Relaxed structures from a DFT study of interstitial He at the Si core of the basal 90° Shockley partial in SiC (P63mc)

They can include metastable forms and reference structures, such as a clean host or a free molecule. Learned potentials proposed many of the starting structures, and made any amorphous part.

The defect in the dipole's cell (C448HeSi448, charge +2), relaxed in r2SCAN:
897
Lattice="19.5527 -20.1928 -1.5565 17.7566 20.1928 1.5522 0 0 12.3107" pbc="T T T"
Si 8.974 -2.385 -0.185
C 8.89 -5.503 -0.063
C 17.578 -17.964 -0.019
Si 19.374 -17.341 -0.012
C 19.455 -15.449 -0.013
Si 15.945 -14.791 -0.015
Si 21.246 -14.824 -0.013
C 15.971 -12.903 -0.013
C 21.284 -12.922 -0.013
Si 14.21 -12.269 -0.015
Si 19.514 -12.288 -0.013
Si 24.854 -12.314 -0.019
C 14.205 -10.399 -0.014
C 19.521 -10.396 -0.011
C 24.866 -10.401 -0.013
Si 12.431 -9.785 -0.016
Si 17.743 -9.765 -0.011
Si 23.084 -9.761 -0.011
Si 28.435 -9.768 -0.015
C 12.412 -7.914 -0.02
C 17.72 -7.872 -0.009
C 23.076 -7.847 -0.006
C 28.444 -7.837 -0.009
Si 8.883 -7.35 -0.036
Si 14.171 -7.28 -0.012
Si 19.488 -7.244 -0.007
Si 24.858 -7.209 -0.005
Si 30.236 -7.213 -0.018
C 14.13 -5.404 -0.007
C 19.435 -5.352 -0.002
C 24.829 -5.291 0.004
C 30.261 -5.291 -0.023
Si 10.644 -4.885 -0.019
Si 5.409 -4.811 -0.022
Si 15.873 -4.747 -0.003
Si 21.197 -4.713 0
Si 32.084 -4.694 -0.014
Si 26.618 -4.631 0.03
C 10.653 -3.055 -0.008
C 5.49 -2.925 -0.019
C 15.775 -2.856 0.006
C 21.081 -2.814 0.005
C 32.161 -2.785 -0.021
Si 13.987 -2.253 0.007
Si 3.79 -2.238 0.009
Si 19.258 -2.2 0.006
Si 24.64 -2.125 0.028
Si 30.378 -2.116 -0.034
C 13.787 -0.365 0.032
C 19.048 -0.313 0.014
C 24.223 -0.266 -0.024
C 36.003 -0.303 -0.011
C 26.562 -2.686 0.087
C 4.054 -0.346 0.07
Si 5.933 0.243 0.122
Si 11.99 0.23 0.074
Si 27.168 0.541 0.356
Si 9.405 0.205 1.202
C 8.072 -3.027 1.362
Si 25.08 0.536 1.414
C 8.969 2.095 1.413
C 20.231 -17.98 1.53
C 22.12 -15.466 1.528
C 16.808 -15.43 1.523
Si 23.921 -14.853 1.521
Si 18.589 -14.806 1.524
C 13.328 -12.878 1.524
C 18.624 -12.911 1.526
C 23.954 -12.941 1.521
Si 16.86 -12.278 1.524
Si 22.18 -12.298 1.525
C 11.55 -10.406 1.523
C 16.861 -10.396 1.526
C 22.191 -10.396 1.528
C 27.541 -10.412 1.523
Si 9.774 -9.802 1.521
Si 15.086 -9.772 1.525
Si 20.409 -9.764 1.529
Si 25.761 -9.762 1.526
C 9.765 -7.941 1.51
C 15.063 -7.891 1.526
C 20.391 -7.862 1.532
C 25.763 -7.836 1.532
Si 11.53 -7.321 1.525
Si 16.824 -7.256 1.53
Si 22.166 -7.232 1.533
Si 27.551 -7.2 1.533
C 6.257 -5.455 1.515
C 11.509 -5.462 1.53
C 16.772 -5.37 1.535
C 22.119 -5.332 1.538
C 27.558 -5.274 1.543
Si 8.03 -4.875 1.457
Si 13.241 -4.785 1.531
Si 18.524 -4.728 1.538
Si 23.89 -4.685 1.54
Si 29.386 -4.665 1.53
C 2.887 -2.87 1.54
C 13.168 -2.895 1.545
C 18.413 -2.833 1.545
C 23.775 -2.784 1.549
C 29.454 -2.763 1.528
Si 6.373 -2.357 1.526
Si 11.395 -2.309 1.528
Si 16.607 -2.216 1.549
Si 21.935 -2.18 1.545
Si 33.118 -2.176 1.522
C 1.341 -0.317 1.548
C 33.35 -0.28 1.495
Si 35.161 0.338 1.52
Si 29.935 0.399 1.506
C 3.353 2.194 1.549
C 19.726 2.221 1.549
C 30.088 2.289 1.546
Si 5.183 2.796 1.544
Si 10.753 2.757 1.517
Si 21.463 2.871 1.546
Si 31.867 2.9 1.535
C 5.249 4.696 1.535
C 10.689 4.659 1.532
C 16.069 4.713 1.546
C 21.398 4.751 1.548
C 31.923 4.782 1.537
Si 7.057 5.305 1.509
Si 12.469 5.315 1.541
Si 17.836 5.358 1.546
Si 23.144 5.412 1.55
Si 28.43 5.468 1.539
C 7.078 7.228 1.527
C 12.445 7.226 1.542
C 17.8 7.252 1.545
C 23.12 7.285 1.545
C 28.428 7.326 1.538
Si 10.655 7.851 1.538
Si 16.013 7.871 1.544
Si 21.341 7.893 1.545
Si 26.653 7.924 1.542
C 10.659 9.77 1.542
C 16.008 9.765 1.544
C 21.33 9.767 1.542
C 26.645 9.779 1.535
Si 14.23 10.401 1.544
Si 19.558 10.399 1.543
Si 24.868 10.388 1.538
C 14.252 12.309 1.546
C 19.572 12.288 1.544
C 24.866 12.252 1.534
Si 16.042 12.929 1.545
Si 21.348 12.901 1.541
C 16.095 14.825 1.547
C 21.389 14.781 1.542
Si 17.893 15.45 1.548
Si 16.256 17.994 1.549
Si 27.664 -2.108 1.594
C 11.156 -0.42 1.594
C 16.394 -0.331 1.569
C 21.691 -0.294 1.55
Si 3.152 0.303 1.566
Si 14.568 0.286 1.589
Si 19.888 0.33 1.553
C 14.383 2.178 1.554
C 24.916 2.386 1.553
Si 16.152 2.823 1.551
Si 26.664 3.002 1.583
C 26.668 4.85 1.565
C 18.002 17.347 1.553
C 28.166 -0.245 1.711
C 6.745 -0.522 1.758
C 8.277 -0.526 2.472
Si 8.808 -2.356 2.906
Si 8.883 -7.336 3.044
C 8.879 -5.478 3.02
Si 10.617 -4.829 3.05
Si 24.686 -2.128 3.049
C 24.419 -0.237 3.02
C 30.805 -0.246 3.011
Si 32.565 0.366 3.048
Si 7.942 2.718 2.972
C 7.955 4.641 3.026
C 17.575 -17.963 3.061
Si 19.371 -17.339 3.066
C 19.453 -15.447 3.065
Si 15.958 -14.775 3.062
Si 21.244 -14.823 3.065
C 15.979 -12.893 3.065
C 21.283 -12.921 3.064
Si 14.213 -12.269 3.064
Si 19.513 -12.287 3.065
Si 24.856 -12.316 3.058
C 14.208 -10.4 3.065
C 19.521 -10.395 3.067
C 24.867 -10.402 3.064
Si 12.434 -9.79 3.062
Si 17.743 -9.765 3.067
Si 23.085 -9.762 3.067
Si 28.435 -9.769 3.064
C 12.418 -7.924 3.059
C 17.72 -7.873 3.069
C 23.077 -7.848 3.071
C 28.444 -7.837 3.072
Si 14.173 -7.281 3.063
Si 19.488 -7.244 3.071
Si 24.858 -7.21 3.071
Si 30.237 -7.214 3.074
C 14.133 -5.405 3.066
C 19.435 -5.352 3.076
C 24.832 -5.294 3.073
C 30.264 -5.292 3.081
Si 5.41 -4.816 3.064
Si 15.873 -4.746 3.074
Si 21.198 -4.713 3.077
Si 32.09 -4.7 3.071
Si 26.622 -4.64 3.069
C 5.496 -2.94 3.072
C 10.575 -2.936 3.058
C 15.77 -2.853 3.084
C 21.083 -2.816 3.084
C 32.179 -2.8 3.075
C 26.573 -2.7 3.065
Si 3.785 -2.247 3.079
Si 13.977 -2.247 3.089
Si 19.261 -2.202 3.085
Si 30.413 -2.12 3.063
C 13.7 -0.365 3.144
C 3.971 -0.35 3.108
C 19.058 -0.315 3.089
C 35.997 -0.301 3.071
Si 5.766 0.24 3.145
Si 0.505 0.322 3.09
Si 17.247 0.313 3.096
Si 22.559 0.364 3.056
C 6.069 2.131 3.067
C 11.663 2.12 3.088
C 17.074 2.205 3.088
C 22.359 2.248 3.088
C 32.712 2.258 3.069
C 27.535 2.378 3.126
Si 2.49 2.83 3.091
Si 13.452 2.783 3.093
Si 18.823 2.846 3.085
Si 24.068 2.942 3.093
Si 34.493 2.875 3.071
Si 29.29 3.012 3.074
C 13.378 4.681 3.083
C 18.743 4.731 3.085
C 24.034 4.805 3.099
C 29.304 4.857 3.073
Si 9.759 5.277 3.066
Si 15.156 5.336 3.085
Si 20.498 5.379 3.084
Si 31.078 5.446 3.074
Si 25.783 5.458 3.094
C 9.759 7.207 3.076
C 15.123 7.239 3.083
C 20.465 7.264 3.084
C 25.771 7.316 3.085
Si 7.979 7.858 3.07
Si 13.333 7.859 3.083
Si 18.682 7.881 3.083
Si 23.994 7.911 3.083
Si 29.314 7.928 3.076
C 13.333 9.767 3.083
C 18.673 9.766 3.082
C 23.984 9.772 3.079
Si 11.555 10.415 3.081
Si 16.899 10.4 3.083
Si 22.211 10.394 3.08
C 11.57 12.341 3.084
C 16.919 12.298 3.084
C 22.217 12.272 3.079
Si 13.369 12.948 3.083
Si 18.7 12.919 3.083
Si 23.99 12.871 3.073
C 18.753 14.809 3.085
C 13.412 14.852 3.083
Si 20.54 15.429 3.084
Si 15.224 15.466 3.085
C 15.325 17.367 3.086
Si 18.911 17.98 3.093
Si 11.819 0.22 3.19
Si 27.874 0.57 3.382
Si 8.339 0.213 4.294
C 8.057 -3.006 4.496
Si 29.989 0.559 4.474
C 8.796 2.081 4.503
C 20.23 -17.978 4.604
Si 22.04 -17.359 4.609
C 22.119 -15.464 4.602
C 16.806 -15.431 4.602
Si 23.921 -14.851 4.596
Si 18.589 -14.807 4.605
C 13.325 -12.882 4.603
C 18.624 -12.912 4.605
C 23.954 -12.94 4.597
Si 16.86 -12.277 4.605
Si 22.18 -12.298 4.602
C 11.55 -10.408 4.602
C 16.861 -10.395 4.606
C 22.191 -10.396 4.605
C 27.54 -10.413 4.6
Si 9.774 -9.803 4.596
Si 15.086 -9.77 4.604
Si 20.41 -9.763 4.606
Si 25.761 -9.762 4.604
C 9.766 -7.943 4.583
C 15.063 -7.888 4.604
C 20.394 -7.86 4.609
C 25.762 -7.835 4.609
Si 11.528 -7.319 4.589
Si 16.824 -7.255 4.608
Si 22.17 -7.229 4.61
Si 27.547 -7.195 4.609
C 6.257 -5.461 4.597
C 11.507 -5.457 4.583
C 16.772 -5.37 4.612
C 22.127 -5.326 4.614
C 27.539 -5.259 4.617
Si 8.021 -4.866 4.556
Si 13.247 -4.796 4.605
Si 18.524 -4.728 4.615
Si 23.904 -4.683 4.611
Si 29.343 -4.623 4.605
C 2.89 -2.865 4.62
C 13.182 -2.917 4.616
C 18.412 -2.834 4.621
C 23.815 -2.765 4.608
C 29.337 -2.634 4.599
Si 11.414 -2.363 4.628
Si 6.376 -2.298 4.608
Si 16.608 -2.218 4.623
Si 21.952 -2.185 4.614
Si 33.131 -2.175 4.603
Si 27.397 -2.114 4.646
C 1.357 -0.317 4.638
C 16.407 -0.331 4.63
C 21.732 -0.296 4.602
C 33.355 -0.28 4.601
Si 14.593 0.288 4.645
Si 19.896 0.332 4.618
Si 35.163 0.34 4.613
Si 25.134 0.413 4.597
C 3.367 2.188 4.633
C 14.4 2.181 4.627
C 19.727 2.221 4.626
C 24.971 2.296 4.627
C 30.151 2.403 4.607
Si 10.683 2.684 4.6
Si 5.203 2.781 4.627
Si 16.16 2.827 4.625
Si 21.46 2.874 4.618
Si 31.908 2.949 4.606
Si 26.674 3.001 4.632
C 10.656 4.619 4.612
C 5.256 4.686 4.615
C 16.074 4.715 4.623
C 21.397 4.753 4.625
C 26.669 4.843 4.636
C 31.945 4.815 4.613
Si 7.064 5.292 4.588
Si 12.452 5.295 4.618
Si 17.838 5.36 4.623
Si 23.14 5.423 4.624
Si 28.433 5.465 4.617
C 7.081 7.22 4.605
C 12.437 7.215 4.619
C 17.801 7.252 4.622
C 23.118 7.291 4.624
C 28.428 7.323 4.617
Si 10.653 7.851 4.615
Si 16.013 7.872 4.621
Si 21.339 7.895 4.622
Si 26.653 7.923 4.621
C 10.659 9.771 4.619
C 16.008 9.766 4.621
C 21.329 9.768 4.62
C 26.644 9.777 4.614
Si 14.231 10.404 4.621
Si 19.557 10.399 4.621
Si 24.869 10.39 4.616
C 14.252 12.312 4.622
C 19.572 12.287 4.622
C 24.867 12.256 4.611
Si 16.042 12.93 4.622
Si 21.347 12.9 4.619
C 16.095 14.826 4.624
C 21.389 14.78 4.621
Si 17.893 15.451 4.625
C 18.002 17.35 4.63
Si 16.254 17.995 4.626
C 6.593 -0.403 4.687
C 26.89 -0.257 4.727
Si 3.18 0.298 4.665
C 11.025 -0.533 4.838
C 9.483 -0.554 5.514
Si 8.974 -2.385 5.971
C 17.578 -17.964 6.137
Si 19.374 -17.341 6.144
C 19.455 -15.448 6.143
Si 15.946 -14.788 6.141
Si 21.246 -14.824 6.143
C 15.972 -12.902 6.142
C 21.284 -12.922 6.142
Si 14.21 -12.267 6.142
Si 19.514 -12.288 6.143
Si 24.854 -12.314 6.136
C 14.206 -10.398 6.142
C 19.521 -10.395 6.145
C 24.866 -10.401 6.142
Si 12.431 -9.785 6.14
Si 17.744 -9.764 6.145
Si 23.084 -9.761 6.145
Si 28.435 -9.769 6.14
C 12.412 -7.914 6.136
C 17.721 -7.871 6.146
C 23.076 -7.848 6.149
C 28.443 -7.836 6.146
Si 8.883 -7.35 6.119
Si 14.171 -7.28 6.144
Si 19.49 -7.243 6.149
Si 24.858 -7.212 6.149
Si 30.236 -7.214 6.138
C 8.89 -5.503 6.092
C 14.13 -5.404 6.148
C 30.261 -5.289 6.133
Si 10.644 -4.885 6.137
Si 5.409 -4.811 6.134
Si 32.084 -4.693 6.141
C 10.653 -3.055 6.148
C 5.49 -2.925 6.136
C 32.161 -2.78 6.134
Si 30.382 -2.115 6.119
C 36.007 -0.303 6.146
C 30.637 -0.212 6.082
Si 22.489 0.372 6.147
Si 32.513 0.38 6.12
C 11.69 2.121 6.144
C 32.7 2.262 6.148
Si 7.953 2.722 6.091
Si 24.071 2.95 6.133
C 7.959 4.644 6.126
Si 9.76 5.281 6.146
Si 7.979 7.858 6.147
C 19.437 -5.351 6.152
C 24.831 -5.294 6.155
Si 15.873 -4.748 6.152
Si 21.2 -4.712 6.153
Si 26.625 -4.652 6.174
C 15.774 -2.857 6.161
C 21.089 -2.811 6.154
C 26.58 -2.723 6.22
Si 13.986 -2.253 6.162
Si 3.79 -2.238 6.165
Si 19.262 -2.201 6.157
Si 24.663 -2.166 6.165
C 13.785 -0.366 6.186
C 4.054 -0.346 6.225
C 19.06 -0.313 6.16
C 24.347 -0.245 6.158
Si 11.99 0.23 6.229
Si 0.501 0.323 6.165
Si 17.237 0.313 6.171
Si 27.534 0.568 6.237
C 6.099 2.14 6.183
C 17.071 2.204 6.167
C 22.359 2.255 6.162
C 27.536 2.366 6.18
Si 13.464 2.795 6.156
Si 18.822 2.845 6.164
Si 34.49 2.873 6.153
Si 29.31 2.992 6.155
C 13.383 4.688 6.158
C 18.743 4.73 6.163
C 24.037 4.801 6.162
C 29.299 4.84 6.158
Si 15.159 5.34 6.159
Si 20.497 5.379 6.162
Si 25.788 5.449 6.171
Si 31.077 5.441 6.153
C 9.76 7.209 6.153
C 15.125 7.241 6.159
C 20.465 7.263 6.161
C 25.773 7.309 6.163
Si 13.334 7.858 6.157
Si 18.682 7.881 6.161
Si 23.995 7.909 6.161
Si 29.313 7.928 6.156
C 13.335 9.765 6.158
C 18.673 9.766 6.16
C 23.985 9.77 6.156
Si 11.557 10.41 6.159
Si 16.899 10.4 6.16
Si 22.211 10.393 6.158
C 11.575 12.331 6.162
C 16.919 12.299 6.161
C 22.218 12.27 6.157
Si 13.371 12.946 6.163
Si 18.701 12.92 6.161
Si 23.991 12.869 6.152
C 13.417 14.849 6.165
C 18.753 14.81 6.163
Si 20.54 15.431 6.162
Si 15.227 15.465 6.164
C 15.332 17.366 6.166
Si 18.914 17.98 6.173
Si 5.933 0.243 6.277
Si 9.405 0.205 7.358
C 8.072 -3.027 7.518
Si 8.029 -4.875 7.612
C 8.969 2.095 7.569
C 20.231 -17.98 7.686
C 22.12 -15.466 7.683
C 16.806 -15.431 7.679
Si 23.921 -14.853 7.677
Si 18.588 -14.807 7.68
C 13.327 -12.879 7.68
C 18.624 -12.912 7.681
C 23.954 -12.941 7.677
Si 16.859 -12.278 7.681
Si 22.18 -12.298 7.681
C 11.55 -10.409 7.679
C 16.861 -10.396 7.682
C 22.191 -10.396 7.683
C 27.541 -10.411 7.678
Si 9.774 -9.803 7.677
Si 15.086 -9.772 7.681
Si 20.409 -9.764 7.684
Si 25.761 -9.762 7.682
C 9.765 -7.941 7.665
C 15.064 -7.891 7.681
C 20.392 -7.862 7.687
C 25.763 -7.836 7.687
Si 11.53 -7.322 7.681
Si 16.824 -7.256 7.686
Si 22.167 -7.232 7.688
Si 27.551 -7.201 7.691
C 6.257 -5.455 7.67
C 11.509 -5.462 7.685
C 16.773 -5.37 7.69
C 22.12 -5.332 7.692
C 27.558 -5.274 7.701
Si 13.241 -4.785 7.686
Si 18.525 -4.728 7.692
Si 23.893 -4.692 7.694
Si 29.388 -4.67 7.687
C 2.888 -2.871 7.696
C 13.168 -2.895 7.7
C 18.414 -2.832 7.696
C 23.784 -2.783 7.698
C 29.462 -2.756 7.685
Si 6.373 -2.357 7.681
Si 11.395 -2.31 7.683
Si 16.607 -2.216 7.702
Si 21.936 -2.184 7.697
Si 27.678 -2.156 7.735
Si 33.119 -2.174 7.679
He 25.956 -1.03 7.73
C 11.156 -0.42 7.75
C 1.343 -0.317 7.704
C 16.393 -0.33 7.718
C 21.701 -0.29 7.697
C 33.354 -0.279 7.652
Si 3.153 0.303 7.721
Si 14.568 0.286 7.742
Si 19.882 0.332 7.701
Si 35.165 0.339 7.676
Si 29.936 0.432 7.667
Si 24.756 0.592 7.706
C 3.353 2.194 7.705
C 14.383 2.178 7.708
C 19.729 2.222 7.703
C 30.081 2.308 7.7
C 24.935 2.366 7.713
Si 5.183 2.796 7.699
Si 10.753 2.757 7.672
Si 16.151 2.824 7.705
Si 21.461 2.878 7.704
Si 31.873 2.908 7.692
C 5.249 4.696 7.691
C 10.689 4.659 7.687
C 16.069 4.713 7.7
C 21.398 4.753 7.703
C 26.669 4.821 7.712
C 31.923 4.786 7.692
Si 7.057 5.305 7.664
Si 12.469 5.315 7.696
Si 17.836 5.358 7.701
Si 23.144 5.411 7.706
Si 28.431 5.465 7.698
C 7.078 7.228 7.682
C 12.445 7.226 7.697
C 17.799 7.252 7.7
C 23.121 7.282 7.7
C 28.425 7.322 7.694
Si 10.655 7.851 7.694
Si 16.012 7.871 7.699
Si 21.341 7.892 7.7
Si 26.653 7.923 7.699
C 10.659 9.771 7.697
C 16.008 9.765 7.699
C 21.33 9.766 7.697
C 26.645 9.778 7.691
Si 14.23 10.401 7.699
Si 19.558 10.398 7.699
Si 24.868 10.387 7.694
C 14.252 12.31 7.701
C 19.573 12.288 7.699
C 24.866 12.251 7.689
Si 16.042 12.929 7.701
Si 21.348 12.901 7.697
C 16.096 14.825 7.703
C 21.389 14.781 7.697
Si 17.893 15.45 7.703
C 18.003 17.347 7.709
Si 16.257 17.995 7.704
C 28.03 -0.216 7.802
Si 26.697 2.972 7.756
C 6.745 -0.522 7.913
C 8.277 -0.526 8.627
Si 8.808 -2.356 9.061
Si 7.943 2.718 9.127
C 17.572 -17.964 9.216
Si 19.369 -17.34 9.221
C 19.452 -15.448 9.22
Si 15.953 -14.779 9.219
Si 21.243 -14.823 9.22
C 15.977 -12.896 9.22
C 21.282 -12.921 9.22
Si 14.212 -12.271 9.221
Si 19.513 -12.288 9.221
Si 24.856 -12.316 9.214
C 14.208 -10.402 9.22
C 19.52 -10.396 9.223
C 24.867 -10.402 9.22
Si 12.434 -9.79 9.218
Si 17.743 -9.766 9.222
Si 23.085 -9.762 9.223
Si 28.434 -9.767 9.22
C 12.419 -7.924 9.214
C 17.72 -7.873 9.224
C 23.076 -7.848 9.226
C 28.443 -7.835 9.23
Si 8.883 -7.337 9.199
Si 14.173 -7.281 9.219
Si 19.488 -7.244 9.226
Si 24.858 -7.211 9.227
Si 30.236 -7.214 9.231
C 8.879 -5.479 9.175
C 14.133 -5.405 9.221
C 19.435 -5.352 9.231
C 24.831 -5.293 9.232
C 30.263 -5.29 9.238
Si 5.41 -4.817 9.22
Si 10.617 -4.829 9.205
Si 15.873 -4.745 9.229
Si 21.197 -4.714 9.232
Si 32.09 -4.7 9.228
Si 26.623 -4.642 9.236
C 5.496 -2.94 9.228
C 10.575 -2.935 9.213
C 15.771 -2.852 9.238
C 21.082 -2.815 9.235
C 32.178 -2.799 9.23
C 26.574 -2.706 9.235
Si 3.785 -2.247 9.235
Si 13.978 -2.247 9.244
Si 19.258 -2.201 9.237
Si 24.655 -2.166 9.241
Si 30.413 -2.123 9.225
C 19.048 -0.314 9.236
C 24.334 -0.253 9.234
C 35.998 -0.302 9.226
C 30.784 -0.249 9.152
Si 0.506 0.322 9.246
Si 17.241 0.313 9.246
Si 32.556 0.366 9.195
C 6.069 2.131 9.222
C 11.663 2.12 9.243
C 17.071 2.205 9.242
C 22.353 2.253 9.247
C 32.706 2.257 9.224
Si 2.49 2.83 9.246
Si 13.452 2.783 9.248
Si 18.82 2.848 9.241
Si 34.49 2.874 9.227
Si 29.287 3.014 9.247
C 7.955 4.641 9.182
C 13.378 4.681 9.238
C 18.742 4.731 9.239
C 29.302 4.856 9.232
Si 9.759 5.277 9.221
Si 15.156 5.336 9.24
Si 20.496 5.38 9.241
Si 31.076 5.445 9.233
C 9.759 7.207 9.231
C 15.123 7.239 9.239
C 20.464 7.264 9.238
C 25.774 7.305 9.238
Si 7.979 7.858 9.225
Si 13.333 7.859 9.238
Si 18.682 7.881 9.238
Si 23.996 7.907 9.238
Si 29.313 7.925 9.234
C 13.333 9.767 9.238
C 18.673 9.766 9.237
C 23.985 9.769 9.234
Si 11.555 10.415 9.237
Si 16.899 10.4 9.238
Si 22.212 10.393 9.236
C 11.569 12.342 9.24
C 16.919 12.298 9.239
C 22.218 12.271 9.235
Si 13.368 12.949 9.238
Si 18.701 12.919 9.239
Si 23.991 12.871 9.228
C 18.753 14.808 9.241
C 13.411 14.853 9.239
Si 20.54 15.428 9.239
Si 15.224 15.466 9.241
C 15.325 17.367 9.241
Si 18.912 17.98 9.248
C 13.7 -0.365 9.299
C 3.972 -0.35 9.264
Si 5.766 0.24 9.301
Si 11.819 0.22 9.345
Si 22.476 0.367 9.257
C 27.535 2.38 9.297
Si 24.066 2.945 9.291
C 24.035 4.799 9.252
Si 25.789 5.444 9.255
Si 27.857 0.577 9.591
Si 8.34 0.213 10.449
Si 29.961 0.538 10.623
C 9.766 -7.944 10.738
Si 11.529 -7.319 10.744
C 11.508 -5.457 10.738
Si 8.021 -4.866 10.711
C 8.058 -3.006 10.652
C 33.347 -0.281 10.749
C 8.797 2.081 10.659
Si 7.065 5.292 10.743
C 20.229 -17.978 10.759
Si 22.039 -17.36 10.764
C 22.119 -15.465 10.758
C 16.805 -15.434 10.757
Si 23.921 -14.851 10.752
Si 18.587 -14.808 10.76
C 13.324 -12.887 10.759
C 18.623 -12.913 10.76
C 23.954 -12.94 10.752
Si 16.859 -12.279 10.76
Si 22.179 -12.298 10.758
C 11.551 -10.408 10.756
C 16.86 -10.396 10.761
C 22.191 -10.396 10.761
C 27.54 -10.413 10.755
Si 9.774 -9.804 10.751
Si 15.086 -9.771 10.759
Si 20.409 -9.763 10.762
Si 25.761 -9.761 10.76
C 15.063 -7.889 10.76
C 20.392 -7.861 10.765
C 25.761 -7.834 10.766
Si 16.824 -7.255 10.763
Si 22.168 -7.231 10.766
Si 27.546 -7.191 10.77
C 6.258 -5.461 10.752
C 16.772 -5.37 10.768
C 22.123 -5.329 10.771
C 27.535 -5.252 10.782
Si 13.248 -4.796 10.76
Si 18.524 -4.728 10.77
Si 23.898 -4.688 10.775
Si 29.339 -4.617 10.764
C 2.89 -2.865 10.775
C 13.183 -2.917 10.772
C 18.412 -2.833 10.776
C 23.796 -2.78 10.781
C 29.334 -2.633 10.757
Si 11.415 -2.363 10.783
Si 6.377 -2.298 10.764
Si 16.608 -2.216 10.778
Si 21.934 -2.184 10.777
Si 33.128 -2.177 10.761
Si 27.383 -2.079 10.824
C 6.594 -0.403 10.843
C 1.357 -0.317 10.794
C 16.407 -0.33 10.785
C 21.665 -0.3 10.772
Si 3.18 0.298 10.821
Si 14.593 0.288 10.8
Si 19.867 0.33 10.777
Si 35.157 0.339 10.765
Si 25.095 0.393 10.798
C 3.367 2.188 10.788
C 14.399 2.181 10.782
C 19.718 2.221 10.78
C 24.96 2.286 10.798
C 30.138 2.385 10.767
Si 10.683 2.684 10.756
Si 5.203 2.781 10.782
Si 16.159 2.826 10.781
Si 21.452 2.875 10.788
Si 31.895 2.939 10.767
Si 26.671 2.981 10.829
C 10.656 4.619 10.767
C 5.256 4.686 10.77
C 16.073 4.715 10.778
C 21.394 4.754 10.78
C 26.665 4.833 10.797
C 31.94 4.808 10.769
Si 12.452 5.295 10.773
Si 17.838 5.36 10.779
Si 23.138 5.423 10.785
Si 28.43 5.456 10.783
C 7.081 7.22 10.76
C 12.437 7.215 10.774
C 17.801 7.253 10.777
C 23.117 7.29 10.776
C 28.427 7.318 10.775
Si 10.653 7.851 10.771
Si 16.013 7.872 10.777
Si 21.339 7.895 10.777
Si 26.654 7.919 10.777
C 10.659 9.771 10.774
C 16.008 9.766 10.776
C 21.329 9.768 10.775
C 26.644 9.774 10.768
Si 14.231 10.404 10.776
Si 19.557 10.399 10.776
Si 24.869 10.388 10.771
C 14.252 12.312 10.777
C 19.572 12.287 10.777
C 24.868 12.256 10.766
Si 16.042 12.93 10.778
Si 21.347 12.9 10.775
C 16.095 14.826 10.779
C 21.389 14.779 10.776
Si 17.893 15.451 10.78
C 18.002 17.35 10.785
Si 16.254 17.995 10.782
C 26.873 -0.237 10.931
C 11.026 -0.533 10.993
C 9.484 -0.554 11.669
C 30.637 -0.22 12.22
Si 7.954 2.722 12.246
Si 0.498 0.323 12.319
Si 17.233 0.312 12.331
Si 22.478 0.352 12.309
Si 32.499 0.374 12.271
C 6.099 2.14 12.338
C 11.69 2.121 12.299
C 17.068 2.204 12.324
C 22.346 2.247 12.315
C 32.698 2.257 12.303
Si 13.465 2.795 12.312
Si 18.819 2.845 12.323
Si 24.06 2.942 12.32
Si 34.486 2.871 12.308
Si 29.273 2.953 12.322
C 7.959 4.644 12.281
C 13.383 4.688 12.313
C 18.742 4.73 12.319
C 24.029 4.804 12.314
C 29.295 4.821 12.317
Si 9.76 5.281 12.301
Si 15.159 5.339 12.315
Si 20.497 5.379 12.32
Si 31.068 5.431 12.31
Si 25.782 5.451 12.33
C 9.76 7.209 12.308
C 15.125 7.24 12.315
C 20.465 7.264 12.317
C 25.771 7.312 12.317
Si 7.979 7.858 12.302
Si 13.335 7.858 12.312
Si 18.682 7.881 12.317
Si 23.994 7.909 12.316
Si 29.314 7.927 12.311
C 13.335 9.765 12.313
C 18.673 9.766 12.316
C 23.984 9.771 12.311
Si 11.557 10.41 12.314
Si 16.899 10.4 12.316
Si 22.211 10.394 12.313
C 11.575 12.331 12.317
C 16.919 12.299 12.316
C 22.218 12.271 12.312
Si 13.371 12.946 12.318
Si 18.701 12.92 12.316
Si 23.991 12.868 12.307
C 13.417 14.848 12.32
C 18.753 14.81 12.318
Si 20.54 15.431 12.317
Si 15.227 15.465 12.319
C 15.332 17.365 12.321
Si 18.913 17.98 12.328
C 27.518 2.353 12.37
